When orthorhombic CoNiAsP (No. 25) is calculated with PBEsol, the mean density of states in a window of roughly ±0.4 eV centred on EF is 0.584 states/eV per atom.
We ran LDA on a neutral missing Ag atom (site 3 of 4) in hexagonal trisilver arsenide (No. 185) (calculated in a cell of 24 atoms) and found that its mean density of states in a window of roughly ±0.4 eV centred on EF is 0.241 states/eV per atom.
We ran r2SCAN on C15 ScAl2 (No. 227) and found that its mean density of states in a window of roughly ±0.4 eV centred on EF is 0.499 states/eV per atom.
When Ag2CuNiAu4Sn4 (C2/m) is calculated with LAK, the mean density of states in a window of roughly ±0.4 eV centred on EF is 0.376 states/eV per atom.
When tetragonal SnSi3 (No. 122) is calculated with vdW-DF-cx, the mean density of states in a window of roughly ±0.4 eV centred on EF is 0.422 states/eV per atom.
We ran PBEsol on a neutral N interstitial defect in tetragonal Ti2Ag (No. 139) (+2% biaxial strain in the (001) plane, 27-atom supercell) and found that its mean density of states in a window of roughly ±0.4 eV centred on EF is 0.708 states/eV per atom.
We ran rSCAN on a neutral Zr vacancy in HfZrCN (R3m) (28-atom cell) and found that its mean density of states in a window of roughly ±0.4 eV centred on EF is 0.163 states/eV per atom.
When Zn substituting for Ag (site 1 of 3) in Li3Ag3Sn2 (Pmmm) (16.7% Zn) is calculated with PBE, the mean density of states in a window of roughly ±0.4 eV centred on EF is 0.309 states/eV per atom.